DFT results

O-site vacancy in an amorphous InGaZnO4 model cooled at 270 K/ps, 168-atom sample no. 1, Fermi level at the conduction band minimum, against ½O2
functional: DD-PBE0
remark: a learned potential made the glass; not checked against measurements
minimum formation energy among the sites for charge 0: 2.70 eV